According to r2SCAN, SrCo2Al9(11-21) surface (P6/mmm, hexagonal) (spin-paired calculation) has a surface energy per unit area of 1.48 J m⁻².